Computed values

Within PBE0-D3(BJ)//ωB97X-D3(BJ), the gas-phase DI process e⁻ + InOI → InO⁺ (weakly associated fragments) + I + 2e⁻ (remark: not checked against measurements) is found to have a thermochemical threshold at 0 K of 11.04 eV. the gas-phase dissociative ionization e⁻ + TaF4(OSiMe3) → TaF3(OSiMe3)⁺ + F + 2 e⁻ was studied in ωB97M-V//ωB97X-D3(BJ) (remark: not checked against measurements), where its thermochemical threshold at 0 K equals 12.42 eV. the gas-phase dissociative electron attachment e⁻ + YMe2(OH) → YMe2⁻ + OH was studied in PBE0-D3(BJ)//ωB97X-D3(BJ) (remark: not checked against measurements), where its thermochemical threshold at 0 K equals 4.41 eV. the gas-phase dissociative ionization e⁻ + Zn(NHtBu) → Zn⁺ + NHtBu + 2 e⁻ was studied in ωB97M-V//ωB97X-D3(BJ) (remark: not checked against measurements), where its thermochemical threshold at 0 K equals 10.16 eV. Within r2SCAN-D4//ωB97X-D3(BJ), the gas-phase EI fragmentation WF2Cl3 + e⁻ → [WFCl3]⁺ + F + 2e⁻ (remark: not checked against measurements) is found to have a thermochemical threshold at 0 K of 12.81 eV. the electron-induced dipolar dissociation of gaseous HfCl4(NH3) into Cl⁻ and HfCl3(NH3)⁺ was studied in ωB97M-V//ωB97X-D3(BJ) (remark: not checked against measurements), where its thermochemical threshold at 0 K equals 7.45 eV. the reaction IrCl3(g) + e⁻ → IrCl2(g) + Cl⁻(g) was studied in CCSD(T)//ωB97X-D3(BJ) (remark: not checked against measurements), where its thermochemical threshold at 0 K equals -1.13 eV. Within CCSD(T)//ωB97X-D3(BJ), NbI(g) + e⁻ → Nb(g) + I⁻(g) (remark: not checked against measurements) is found to have a thermochemical threshold at 0 K of 0.22 eV.